Simulation summary

Compound, Case, Functional, Elastic strain energy [meV atom⁻¹], avg. in-plane stress (+ = tension) [GPa]
anti-CdI2-type ditantalum carbide, (0001) plane strained biaxially by -1%, PET-MAD-S 1.6 (machine-learned potential), 4.003, -4.594